Simulation summary

MACE-MPA-0 (machine-learned potential) predicts that MgZnO2 in R-3m, #166 (ε_[0001] = +1.6%, uniaxial) has a V/N of 10 Å³/atom.
MS0 predicts that BaSeWO6 in P3 has a V/N of 16 Å³/atom.